Simulation summary

With revTPSS, we obtain for CoZn<sub>2</sub>MnSe<sub>4</sub> (No. 111) (remark: doubtful: it includes the strain energy of another functional's geometry) an excess enthalpy over a mechanical mixture of P-43m MnCo<sub>3</sub>Se<sub>4</sub> and P-43m MnZn<sub>3</sub>Se<sub>4</sub> of 20.75 meV atom⁻¹.